Computed values

With PET-OMAD-S (machine-learned potential), we obtain for TaAsTe (Immm) (remark: without LO-TO splitting) a highest phonon wavenumber at q = 0 (without LO–TO splitting) of 243 cm⁻¹.
With DFT (PBEsol), we obtain for a gallium substitutional on aluminum (GaAl) (13-fold site) in Co₃CuAl₄ intermetallic (P4/mmm, No. 123) (1 in 16) an electronic density of states near the Fermi level (within about 0.4 eV) of 0.425 states/eV per atom.
With MACE-MPA-0 (machine-learned potential), we obtain for the (101̄0) surface of YRhZn intermetallic (P6̄2m, No. 189) (6.1 Å film) a specific surface energy of 1.24 J/m^2.
Calculations on a carbon substitutional on oxygen (CO) (site 1 of 2) in Rh2O3(II)-type iron sesquioxide (1 in 24) with DFT (r2SCAN) (remark: doubtful: the run may have ended in a false, metastable or unconverged electronic or spin state) yield an a-axis length of 7.149 Å, a cell parameter along the b axis of 4.996 Å, a length of lattice vector c of 5.167 Å, a ⟨d⟩ from the doped site to its 4 NNs of 1.886 Å and a relative variation of the volume per atom of -7.900 %.
With DFT (r2SCAN), we obtain for the (010) surface of lithium vanadium titanium selenide (LiVTiSe₄) (Cm, No. 8) (3.5 Å film) a CBM depth below vacuum of 5.11 eV.
With optB88-vdW, we obtain for TiNb₅W₂Co₄ intermetallic (I4/mmm, No. 139) an electronic density of states near the Fermi level (within about 0.4 eV) of 1.080 states/eV per atom.
With r2SCAN+SOC, we obtain for iridium palladium silicide (IrPdSi₂) (Pmc2₁, No. 26) a formation energy from the elements of -0.65 eV per atom.
Calculations on InCrBF₆ (P1, No. 1) with DFT (PBEsol) yield a bulk modulus of 13 GPa.